Simulation summary

- Sn2Se3 (tin sesquiselenide) in R-3m, No. 166: PBEsol+D3(BJ) ΔEf -0.44 eV/atom
- Ti6CN2O3 in C2/m, No. 12: HSE06 (remark: doubtful: it includes the strain energy of another functional's geometry) ΔEf -2.10 eV/atom
- LuPd3Au in Cm: PBEsol ΔEf -0.65 eV/atom
- YScCu in I4mm: r2SCAN ΔEf -0.14 eV/atom
- TiTaIr2 in P4/mmm: PET-OMat-S (machine-learned potential) ΔEf -0.73 eV/atom
- Mg2Cu2HfSiO8 in C2/m, No. 12: PBEsol ΔEf -2.20 eV/atom
- Na2HgSnSe4 in I-4: PET-OMAD-S (machine-learned potential) ΔEf -0.60 eV/atom
- Rh4Pt5 in I4/mmm, No. 139: HSE06 (remark: doubtful: it includes the strain energy of another functional's geometry) ΔEf -0.01 eV/atom